Simulation summary

At the r²SCANh level, InMg11S8Se4 (P1) (no spin) shows a formation energy per atom of -1.50 eV/atom. According to r²SCAN, Co2Si2Y (I4/mmm) has a formation energy per atom of -0.76 eV/atom. At the r²SCAN level, Al2Co4NaTe2 (P4/mmm) shows a formation energy per atom of -0.27 eV/atom. At the r²SCAN level, Fe3GaPtRh (Imm2) shows a formation energy per atom of -0.34 eV/atom. At the r²SCAN level, MgO6SiSm2 (P21/c) shows a formation energy per atom of -3.43 eV/atom. At the r²SCAN level, BaO6Pt2Sr (P21/m) shows a formation energy per atom of -1.72 eV/atom. Measurements on O4SSn (Pnma) find a formation enthalpy of -887 kJ/mol. At the r²SCAN level, O4SSn (Pnma) shows a formation energy per atom of -1.47 eV/atom. According to r²SCAN, HfLuRu3Ti (P3m1) has a formation energy per atom of -0.69 eV/atom.